| Crystal | Symmetry | Method | Refractive index difference ne − no |
|---|---|---|---|
| HfAuGa | F-43m | PBEsol | 0.000 |
| cubic NbCoSi | F-43m | PBEsol | 0.000 |